Calculated properties

We ran r²SCAN+rVV10 on C4HN7O3 (space group P21/c) and found that its average Bader volume of C is 7.8 Å^3, its average Bader volume of H is 1.6 Å^3, its average Bader volume of O is 14.8 Å^3 and its average Bader volume of N is 14.1 Å^3.